Simulation summary

Compound	Symmetry	System	Theory	Remark	Result
free-standing (001) slab of monoclinic (P21/c) Hf0.5Zr0.5O2 with 6 cation layers	-	Hf and Zr in alternate planes, 2×1 cell, bare, doped with 1 Ba for Hf and 1 O vacancy per 53 Å² cell, dopants in the middle layers	r2SCAN on r2SCAN+rVV10 geometries	not checked against measurements; its sign can depend on which middle layer the dopants took	vacuum-level shift on doping at the face where the level was initially higher minus that at the face where it was initially lower -0.60 eV
inverse spinel dizinc stannate	P4122	Pd-for-Sn substitution (PdSn)	DD-RSH-CAM	-	shortest Pd–O bond length, q = +2 1.97 Å; Pd displacement from the ideal lattice site, charge state +2 0.15 Å; shortest Pd–O bond length, q = +1 1.95 Å; Pd displacement from the ideal lattice site, charge state +1 0.07 Å; shortest Pd–O bond length, q = 0 1.97 Å; Pd displacement from the ideal lattice site, charge state 0 0.06 Å
F_O in amorphous In-Ga-Zn-O (In:Ga:Zn = 1:4:1)	-	at an O site originally bonded to Ga at 1.80 Å, Ga at 1.81 Å, Ga at 2.03 Å	HSE06 (relaxed in HSE06)	a learned potential made the glass; not checked against measurements; one site in one model	Fermi level, counted upwards from the conduction band minimum, at which the ion takes two electrons and parts into a neutral O vacancy and a distant ion (charge +1) -0.18 eV
O(ads) on Ru(10-15) carrying 1.8 preadsorbed ethylbenzene molecules per square nanometre	-	1.69 nm² cell, PhEt: ethylbenzene	r2SCAN+rVV10//rev-vdW-DF2	the same calculation in rev-vdW-DF2 missed its lab check on clean surfaces	formation energy relative to H2O(g) and H2(g) -0.89 eV
theta-aluminum(III) oxide	-	vacant Al site neighboring an Y-for-Al substitution (VAl–YAl), in the lowest form on its migration path	r2SCAN meta-GGA	a rival form or path lies close; not checked against measurements	relaxation volume of the defect with charge -3, electron chemical potential at the VBM 11.9 Å3; Ω_rel for q = -3 with E_F at the conduction-band minimum -9.7 Å3
Ir(111) with one fcc-bound O atom per four top-layer Ir atoms (2×2 periodicity)	-	Cl atom (bonded to W; Cl-W 2.30 Å) of intact adsorbed WOCl4, coverage 0.98 per nm²	r2SCAN ΔSCF on r2SCAN+rVV10 geometries	its lab check passed, but had no case like this; partly dissociated, with a bond stretched by over 18%; at best metastable, as a reacted form is lower; a bond of the surface opens	E_B(Cl 2p3/2) (E_F = 0, calibrated to one experimental line) 197.63 eV
amorphous InGaZnO4 (cooled at 3 K/ps)	-	Ga atom (bonded to 5 O; 1.63 Å from the defect) at an O vacancy (charge +2; the missing O was bonded to 3 Ga; nearest metals Ga at 1.6 Å, Ga at 2.1 Å, Ga at 2.7 Å, Ga at 2.7 Å and In at 3.2 Å)	LAK on r2SCAN geometries	such values missed their lab check; a learned potential made the glass; includes a lasting rearrangement of the glass	⁷¹Ga QCC (C_Q) -10.7 MHz
gas-phase ligand exchange NbH3Cp2 + AlH3 → NbH4Cp + AlH2Cp	-	-	PBE0-D3(BJ)//ωB97X-D3(BJ)	not checked against measurements	molar reaction enthalpy Δ_rH at T = 298 K 222.9 kJ mol⁻¹